First-principles data

crystal  space group  theory  result
La4GeSb  P21/m  r2SCAN  average Bader charge of La 0.95 e; average Bader charge of Ge -2.01 e; average Bader charge of Sb -1.79 e
CsBa2UO5  Immm  r2SCAN+U  average Bader charge of Cs 0.83 e; average Bader charge of Ba 1.54 e; average Bader charge of U 2.74 e; average Bader charge of O -1.33 e
Zn3PuP3  No. 63  r2SCAN  average Bader charge of Pu 1.55 e; average Bader charge of Zn 0.65 e; average Bader charge of P -1.17 e
Zr5NiSn3  P63/mcm  r2SCAN  average Bader charge of Zr 1.22 e; average Bader charge of Ni -1.40 e; average Bader charge of Sn -1.57 e
KAs4O6Br  No. 191  r2SCAN+rVV10  average Bader charge of K 0.91 e; average Bader charge of As 1.75 e; average Bader charge of O -1.20 e; average Bader charge of Br -0.70 e
GaZn3Pd4La2  No. 115  r2SCAN  average Bader charge of La 1.61 e; average Bader charge of Pd -0.90 e; average Bader charge of Zn 0.09 e; average Bader charge of Ga 0.13 e
Fr3H2I  No. 164  r2SCAN+rVV10  average Bader charge of Fr 0.78 e; average Bader charge of H -0.76 e; average Bader charge of I -0.80 e
AlYPb2S5  No. 36  r2SCAN  average Bader charge of Pb 1.12 e; average Bader charge of Y 2.02 e; average Bader charge of Al 2.33 e; average Bader charge of S -1.32 e